Calculated properties

When CoAgMgF6 [P-31c, #163] is calculated with PBE+U, the formation energy is -2.47 eV/atom.
We ran PBEsol on AgLaOTe [P3m1, #156] and found that its formation energy is -1.52 eV/atom.
When Ti2SeS [Pmc21] is calculated with WC (remark: doubtful: it includes the strain energy of another functional's geometry), the formation energy is -1.36 eV/atom.
When NiIrCl6 [C2] is calculated with LDA (remark: doubtful: it includes the strain energy of another functional's geometry), the formation energy is -0.74 eV/atom.
We ran PET-MAD-S 1.6 (machine-learned potential) on In2GaAl2N5 [R3m] and found that its formation energy is -0.73 eV/atom.
When Cu6MgO4 [P63mc] is calculated with PBE, the formation energy is -0.41 eV/atom.
We ran MACE-MPA-0 (machine-learned potential) on B2 MgRh and found that its formation energy is -0.47 eV/atom.
We ran r2SCAN on Sn2MgCa2Sr [Pmn21, #31] (remark: doubtful: it includes the strain energy of another functional's geometry) and found that its formation energy is -0.59 eV/atom.
We ran PBEsol on Ga3AsSb2 [P3m1, #156] and found that its formation energy is -0.14 eV/atom.
When LuKS2 [R-3m, #166] is calculated with WC, the formation energy is -1.90 eV/atom.
We ran PBEsol on SnSi5C6 [P3m1, #156] and found that its formation energy is -0.01 eV/atom.
We ran PET-OMAD-S (machine-learned potential) on BiTaS4 [P-6m2] (remark: doubtful: it includes the strain energy of another functional's geometry) and found that its formation energy is -0.43 eV/atom.
We ran PBEsol on PtRu2Co3Si3 [Amm2, #38] and found that its formation energy is -0.30 eV/atom.
We ran r2SCAN on CoPtOSe [R3m, #160] (remark: doubtful: it includes the strain energy of another functional's geometry) and found that its formation energy is -0.40 eV/atom.
We ran PBE on Y2Sc2GaN5 [C2/m] and found that its formation energy is -1.61 eV/atom.
When Ta3SiC4 [P-43m] is calculated with SCAN (remark: doubtful: it includes the strain energy of another functional's geometry), the formation energy is 0.07 eV/atom.